Task: estimate the r2SCAN+rVV10 result for C22H32F12N8P2Pd in P-1.
Answer: nearest-neighbour H–C distance 1.08 Å, nearest-neighbour N–C distance 1.35 Å, nearest-neighbour P–F distance 1.61 Å and nearest-neighbour Pd–C distance 2.02 Å

Task: estimate the r2SCAN+rVV10 result for PbAlCl5 (lead aluminum chloride) in C2/c.
Answer: E_hull 89 meV atom⁻¹, crystal binding energy relative to isolated atoms 3.52 eV per atom, ρ_calc 3.08 g cm⁻³ and E_form (SOC) -1.556 eV per atom

Q: What does r2SCAN give for YAgGa intermetallic in C2/m?
A: The mean atoms-in-molecules (AIM) charge on Y is 1.69 e, the mean atoms-in-molecules (AIM) charge on Ag is -1.01 e and the mean atoms-in-molecules (AIM) charge on Ga is -0.68 e.

Task: estimate the r2SCAN result for YFe6Co6 in Immm.
Answer: formation energy from the elements -0.1 eV per atom